First-principles data

Within r2SCAN+rVV10, Pt2SnHfSe8 (P2/m, #10) is found to have a hole mass (harmonic mean over directions) of 0.491 m_e.
tetragonal SrHfO3 (I4/mcm) (-0.75% uniaxial strain along [110]) was studied in DFT-HSE06 (remark: doubtful), where its hole mass (harmonic mean over directions) equals 2.090 m_e.
Within DFT-PBEsol, CaIrO3-type Al2O3 (at 1.5 GPa) is found to have a hole mass (harmonic mean over directions) of 1.020 m_e.
Fr2TeCl6 (Fm-3m, #225) (+1.6% biaxial strain in the (110) plane) was studied in DFT-r2SCAN (remark: doubtful), where its hole mass (harmonic mean over directions) equals 2.498 m_e.
Within r2SCAN+rVV10, HgP2 (R3m, #160) is found to have a hole mass (harmonic mean over directions) of 0.491 m_e.
C2H6Cd (P21/c) (+2.25% shear strain between [010] and [100]) was studied in HSE06+D3 (remark: doubtful), where its hole mass (harmonic mean over directions) equals 1.344 m_e.
WO3 (Pbcn) (-1% biaxial strain in the (001) plane) was studied in DFT-PBEsol (remark: doubtful), where its hole mass (harmonic mean over directions) equals 1.840 m_e.
Within r2SCAN+rVV10, PbGe2Cl6 (C2/m, #12) (-3% uniaxial strain along [100], other dimensions held) is found to have a hole mass (harmonic mean over directions) of 1.998 m_e.